Calculated properties

| crystal | symmetry | functional | result |
|---|---|---|---|
| (012)-oriented Nb4BN2 surface | No. 63 | r2SCAN meta-GGA | surface energy σ 2.14 J m⁻² |
| Ba2CuTaTe5 | P1 | r2SCAN meta-GGA | E_f -1.05 eV per atom |